## BCl(CH3)2 + Al(CH3)3 → B(CH3)3 + Al(CH3)2Cl TS (ligand exchange, gas phase), via the spin-singlet route
ωB97X-D3(BJ) results
unsigned imaginary frequency νi: 199 cm-1
Σq_Hirshfeld (atoms of reactant 1): 0.13 e

## β-gallia, Se_O center, charge +3, spin 1/2, on the O site with 3 Ga at a mean 1.91 Å, about C1 symmetry, nucleus: O with 3 Ga at 1.87 to 2.00 Å, 2.57 Å from the atom with the most spin
r2SCAN on HSE06 geometries results
remark: this charge is never the stable one
¹⁷O CQ: 3.34 MHz
Voronoi atomic spin population ρ: 0.155 electrons

## Ge(111):H (1 H per top Ge), etch step (*Ge)SiBr3 → *GeBr + SiBr2(g) (SiBr2 leaving), 1.25 nm² surface cell
r2SCAN+rVV10 results
remark: the saddle may be that of another motion
zero-point correction to the activation barrier: -0.04 eV

## structurally rearranged, initially clean (001) face of monoclinic ZrO2 with 2.8 oxygen atoms per square nanometer each replaced by 2 Cl, reaction O(surface) + Cl2(g) → 2 Cl(surface) + 1/2 O2(g), 1.07 nm² surface cell
rev-vdW-DF2//r2SCAN+rVV10 results
remark: not checked against measurements; a rebuilt layer, which a real surface needn't reach
average reaction energy from zero to this coverage: -1.01 eV

## S on Si's site with added H near the interface of SiO2 on Si0.75Ge0.25(001) strained to Si, depth in Si0.75Ge0.25 = 3.9 Å, relative to interface 1
HISS results
remark: one site in one model; one charge is only metastable; the same calculation in HSE06 missed its lab check
thermodynamic charge transition level ε(0/-1) referenced to the Si0.75Ge0.25 valence band maximum: 1.29 eV

## ZrO2 in the tetragonal P42/nmc structure with Na replacing 6.25% of the cations, charge-balanced by vacancies on 4.69% of the O sites, fully relaxed, single Zr30Na2O61 SQS
r2SCAN+rVV10 results
remark: this method missed its lab check
E − E_Pca2_1: -54.8 meV per formula unit

## amorphous In-Ga-Zn oxide (In:Ga:Zn = 2:1:2), O vacancy holding one H (charge 0; as H on metal; the missing O was bonded to 2 In and 1 Zn; nearest metals Zn at 1.8 Å, In at 2.2 Å, In at 2.3 Å, Zn at 2.9 Å and Ga at 3.5 Å)
HSE06 results
remark: not checked against measurements; a learned potential made the glass; it may ionize in a larger cell
energy relative to the average of the states with one more and one fewer electron (positive means this form is never stable): 1.03 eV

## clean Al0.25Ga0.75N(0001) with N adatoms, reaction 2 N (adatoms) → N2(g) (desorption of a group V dimer) at two adatoms in neighbouring hollows (bare N and bare N), not counting the cost of moving one adatom there from the 2×2 pattern, 1.04 nm² cell
rev-vdW-DF2//r2SCAN+rVV10 results
remark: not checked against measurements; one random arrangement of the alloy
energy of reaction to the separated products: -0.06 eV

## all-amorphous ZrO2-on-Al2O3 stack, O vacancy (charge +2; 4.2 Å into the amorphous ZrO2 from the interface; nearest its centre are O at 1.6 Å, O at 1.8 Å and Zr at 2.0 Å) in a stack
PBEsol on HSE06 geometries results
remark: atoms' shifts narrowly missed their lab check; one small model of the interface; includes a wider rearrangement of the stack; atoms move off their sites
initial-state O 1s binding energy shift due to the defect, for a single atom 1.6 Å from the defect centre: 0.27 eV
initial-state O 1s binding energy shift due to the defect, for a single atom 1.8 Å from the defect centre: 0.40 eV
defect-induced initial-state Zr 3d binding-energy shift averaged over 2 atoms 2.0 Å from the defect center: 0.20 eV
initial-state O 1s binding energy shift due to the defect, for a single atom 2.2 Å from the defect centre: 0.44 eV
initial-state Zr 3d binding energy shift due to the defect, for a single atom 2.4 Å from the defect centre: 0.14 eV
initial-state O 1s binding energy shift due to the defect, for a single atom 2.5 Å from the defect centre: 0.03 eV

## Al3Sc (scandium trialuminide) [Pm-3m], Cu₃Au-type, simple shear on the (001) plane in the [110] direction, other stress components relaxed
r²SCAN results
stored elastic energy under 21% shear deformation: 161.9 meV atom⁻¹

## InGaZnO4, recoiling O atom, layered, Ga/Zn-ordered structure, axes b < a < c, bonded to 1 Ga and 3 In, 182-atom cell at 0 K, kicked about 3° off [010], 43° from pointing at a bonded neighbour, on a line that passes 0.2 Å from the O atom 3.3 Å ahead, one trajectory after a recoil of 15.7 eV
r²SCAN results
remark: not checked against measurements; may be off, as a trajectory didn't conserve energy well; may depend on the k-points and the cell's size
trajectory's peak potential energy above that of the defect-free crystal: 12.27 eV

## reaction Ru(cymene)(chd)* + O* → Ru(chd)* + cyclo[C(CH(CH3)2)CHCHC(CH3)(O)CHCH]* on Ru(10-15) precovered with 5.9 O per nm², 1.69 nm² cell, chd: 1,3-cyclohexadiene, cymene: p-cymene
harmonic transition-state theory on r2SCAN+rVV10//rev-vdW-DF2 results
remark: the same calculation in rev-vdW-DF2 missed its lab check on clean surfaces' barriers; the layer rearranges into a higher form than its reference, and a lower one may exist; an adsorbate's ring lies on the surface, and has nearly left its metal; an adsorbed state may be short-lived; it may split as it lands; the search may have missed a lower arrangement of the layer; an earlier saddle may be higher; may be too fast, as any rise to the separated fragments isn't counted
200 °C forward rate constant per site at unit coverages, log10(k/s⁻¹): -11.0
300 °C forward rate constant per site at unit coverages, log10(k/s⁻¹): -6.8
400 °C forward rate constant per site at unit coverages, log10(k/s⁻¹): -3.9

## Si–O bond cleavage in the low-k organosilicate cluster model Si(CH3)2(OH)–OSiH3 by HF2⁻ with NH4⁺ in aqueous solution, microsolvated by 3 additional H2O, c(preassociated etchant) = 1 mol/L, associative path
ωB97M-V/SMD//B3LYP-D4 results
remark: this method missed its lab check
Eel(reactant complex) − Eel(separated reactants): -38.5 kJ mol⁻¹
electronic energy of TS1 (Si–F bond formation) relative to the isolated reactants: 9.3 kJ mol⁻¹
ΔEel(separated reactants → intermediate adduct): 0.9 kJ mol⁻¹
ΔE(TS2, Si–O cleavage + H transfer) vs. separated reactants: 2.6 kJ mol⁻¹
electronic energy of the post-reaction complex with respect to the separated reactants: -42.0 kJ mol⁻¹

## reaction Co(Me-amd)2* → Co(CH3NC(CH3)NCH2)(Me-amd)* + H* on Co/Si-terminated CoSi(100) precovered with 2.6 Me-amd per nm², 1.56 nm² cell, Me-amd: N,N'-dimethylacetamidinate
RPBE//rev-vdW-DF2 results
remark: the surface itself rearranges; the layer rearranges into a higher form than its reference, and a lower one may exist; the clean surface was searched harder than the layer; it binds differently on the clean surface
ΔEa,app (covered − clean), with gas-phase reference states: 5.51 eV

## organosilicate glass (SiCOH) with one methyl group to three Si (modelled as Si30C10O55H30), reaction Si-CH3 + HBr → Si-Br + CH4 of one molecule with one Si-CH3 bond, at one 1.83 Å bond picked as typical, with the attacked Si bonded to 3 O and 1 C, and the leaving C to 3 H and 1 Si at angles of 109°, 111° and 112° to the bond
PBE0-D3(BJ) on r2SCAN+rVV10 geometries results
remark: the glass is a bond-switching model
calculated Eg (Γ point, unreacted cell without the molecule): 7.95 eV
calculated Eg(Γ) of the cell in the reactant complex: 7.39 eV
calculated Eg (Γ point, TS): 5.68 eV
calculated Γ-point band gap of the product supercell: 7.68 eV

## gaseous nPrOH, name: 1-propanol
binary-encounter-Bethe (BEB) theory on G0W0 levels//ωB97X-D3(BJ) results
remark: this method missed its lab check
peak electron-impact total ionization cross section (TICS): 10.8 Å²

## bare tetragonal SrTiO3(001), TiO2-ended, ordered monolayer of the carboxylic acid C13H26O2 (R-COOH → RCOO* + H*, R = dodecyl, H* on a surface anion), molecules packed at 4.95 per nm², 3 to a cell
r2SCAN+rVV10 on rev-vdW-DF2 geometries results
remark: this kind of calculation missed its lab check; such changes were mostly too negative
work function change upon coating (vacuum level shift, no band bending): -0.77 eV

## gaseous ZrCpF3, name: (cyclopentadienyl)trifluorozirconium
G0W0@ωB97X-D3(BJ)//ωB97X-D3(BJ) results
remark: not checked against measurements
EB of occupied level 1 (numbered from the HOMO, degenerate levels grouped): 9.9 eV
EB of occupied level 2 (numbered from the HOMO, degenerate levels grouped): 14.1 eV
EB of occupied level 3 (numbered from the HOMO, degenerate levels grouped): 14.1 eV
EB of occupied level 4 (numbered from the HOMO, degenerate levels grouped): 14.5 eV
EB of occupied level 5 (numbered from the HOMO, degenerate levels grouped): 14.6 eV
EB of occupied level 6 (numbered from the HOMO, degenerate levels grouped): 14.9 eV

## chlorine incorporated in place of oxygen in an amorphous Ga-Zn-O network (Ga-to-Zn ratio of 1 to 2)
DD-PBE0 results
remark: a learned potential made the glass; not checked against measurements; some of its traps are shallow in r2SCAN, and may ionise in a larger cell
site-to-site variation (standard deviation) of the +1/-1 defect level: 0.26 eV

## amorphous In-Ga oxide (In:Ga = 1:1), In atom (bonded to 5 O; 3.41 Å from the defect) at an O vacancy holding one H (charge -1; as H on metal; the missing O was bonded to 2 In and 1 Ga; nearest metals Ga at 1.9 Å, In at 2.3 Å, In at 2.5 Å, In at 3.6 Å and Ga at 3.7 Å)
LAK on r2SCAN geometries results
remark: such values missed their lab check, which had only other elements; a learned potential made the glass; it may ionize in a larger cell; metals trap two of the electrons, and in HSE06 such forms are almost never as stable as charge +1; the sign means little, as η is near 1
¹¹⁵In quadrupolar coupling constant C_Q: -102 MHz

## wet-chemical oxidation of silicon by an aqueous NH3/H2O2 mixture as modeled at the Si-Si bond of the Si(SiH3)2F-SiH3 cluster, 3 additional explicit water molecules, 1 M preassociated etchant, stepwise oxidation
ωB97M-V/SMD//B3LYP-D4 results
remark: this method missed its lab check; in ωB97M-V/SMD it lies below a neighboring minimum, so is no barrier from that side
Gibbs free energy of the first transition state (Si-O bond formation and H transfer) relative to the separated reactants at 25 °C: 22.2 kJ mol⁻¹

## (101) surface of α-cristobalite SiO2 with a single-silanol density of 4.9 nm⁻², C atom (in C5H7NiO2; bonded to O and 2 C; one of 2 alike) of the adsorbed product of the step O-H* + Ni(acac)2 → O-Ni(acac)* + Hacac, at a coverage of 0.61/nm²
HSE06 ΔSCF on r2SCAN+rVV10 geometries results
remark: its lab check passed, but had no case like this; the product may have lower forms
C 1s core ionization energy (relative to the vacuum level of the surface with no adsorbate, calibrated using one experimental peak): 292.98 eV

## a bilayer of PtSSe (Se-Pt-S from the bottom) on HfS2 in AbC AcB stacking, sites lettered from the bottom, anions in capitals, strained to a common lattice
rev-vdW-DF2 with spin-orbit coupling results
remark: not checked against measurements
calculated Eg: 0.38 eV

## nitrogen on the oxygen site with added hydrogen near the interface of a-Al2O3 on a-In3GaZn2O8, distance from interface 1 into the amorphous In3GaZn2O8: 2.4 Å
r²SCAN results
remark: one site in one model; a metastable level in HSE06; the glass itself may hold the carrier; the passivant doesn't stay bonded at the defect; includes a wider rearrangement of the stack; its depth differs with its charge; the same calculation in HSE06 missed its lab check
(+5/+4) charge transition level above the VBM of amorphous In3GaZn2O8: 1.08 eV
(+4/+3) charge transition level above the VBM of amorphous In3GaZn2O8: 0.60 eV

## adsorbed C2 on the Al/Cu-terminated (001) facet of the η2 phase of CuAl (lattice parameters a > c > b)
rev-vdW-DF2 results
net charge of the adsorbed species by Bader analysis: -1.65 e
adsorption-induced work function change at a coverage of one adsorbate per 1.23 nm²: 0.19 eV
highest harmonic vibrational frequency of the adsorbate: 1788 cm-1

## Co substituted for one N atom 2.1 Å below the TiN(100) surface
RPBE on rescaled rev-vdW-DF2 geometries results
remark: the same calculation in rev-vdW-DF2 missed its lab check on pure metals; a lower state may have been missed; a lower magnetic state may have been missed
substitution energy (Co taken from ferromagnetic solid Co, N returned to gaseous NH3 minus 3/2 H2): 4.22 eV

## amorphous In-Zn oxide (In:Zn = 1:2), O atom (bonded to 2 In and 2 Zn; 3.48 Å from the defect) at an O vacancy (charge +2; the missing O was bonded to 2 In and 2 Zn; nearest metals In at 2.2 Å, Zn at 2.2 Å, In at 2.3 Å, Zn at 2.8 Å and Zn at 3.4 Å)
r²SCAN results
remark: such values missed their lab check; a learned potential made the glass
¹⁷O quadrupole coupling constant (C_Q): 1.76 MHz
electric field gradient asymmetry parameter: 0.68

## BN (boron nitride) [F-43m], Mg_B center, charge 0, spin 1/2, about C3v symmetry, nucleus: Mg with 4 N at 1.82 to 1.87 Å, part of the defect, 1.87 Å from the atom with the most spin
r2SCAN on HSE06 geometries results
magnesium-25 quadrupole coupling constant eQV_zz/h: 13.0 MHz
Voronoi atomic spin population ρ: 0.021 electrons

## α-AlF3(01-12) at its sixfold site, reaction Al* + 3 F* + Hacnac(g) → Al vacancy + AlF2(acnac)(g) + HF(g) (acnac = 4-iminopent-2-en-2-olate) at a top Al atom (originally bonded to 6 F), 1.92 nm² cell
RPBE//r2SCAN+rVV10 results
remark: r2SCAN+rVV10 missed its lab check on which materials etch
overall energy of reaction per atom etched: 2.53 eV

## β-Si3N4 (0001) surface with NH2 and NH densities of 6.0 and 6.0 nm⁻², respectively, reaction N-H* + Sb(NMe2)3 → N-Sb(NMe2)2* + HNMe2 (first ligand exchange), 1.50 nm² surface cell
rev-vdW-DF2//r2SCAN+rVV10 results
remark: r2SCAN+rVV10 missed its lab check on barriers; includes a rearrangement after desorption
effective energy barrier including the desorption step (largest climb from any state to any later state): 0.79 eV

## amorphous Ga-Zn oxide (Ga:Zn = 1:5), Ga atom (with a share of the trapped electrons; neighbours O at 1.87, 1.91 and 1.96 Å; nearest metal Zn at 2.48 Å; 4.16 Å from the defect) at interstitial H (charge -1; as a hydroxyl; nearest metals Zn at 2.4 Å, Zn at 2.5 Å, Zn at 2.5 Å, Zn at 2.6 Å and Ga at 2.8 Å)
r²SCAN results
remark: not checked against measurements; a learned potential made the glass; metals trap two of the electrons, and in HSE06 such forms are almost never as stable as charge +1; includes a lasting rearrangement of the glass; without the cell's charged background, about 0.2 eV higher per unit of positive charge; with the core hole its sign may differ
initial-state Ga 1s core-level shift (CLS) from the mean Ga binding energy in the defect-free film: 0.19 eV
ΔEB(Ga 1s, initial state) with respect to the same site in the defect-free cell: 0.15 eV

## HfZrO4 (hafnium zirconate) [Pc], Ta_Hf center, polar orthorhombic phase, Hf and Zr in alternate (001) planes, charge -2, spin 1/2, about C1 symmetry, nucleus: Hf with 7 O at 2.06 to 2.44 Å, 3.13 Å from the atom with the most spin
PBEsol on HSE06 geometries results
remark: this charge is never the stable one
Voronoi atomic spin population ρ: 0.095 electrons